According to EAM (force field), Mg5Zr3 in I4/mmm (-3% equibiaxial strain in (001)) has a ΔE vs. the undeformed cell of 17.59 meV/atom and a half-trace of the in-plane stress tensor (compression negative) of -4.696 GPa.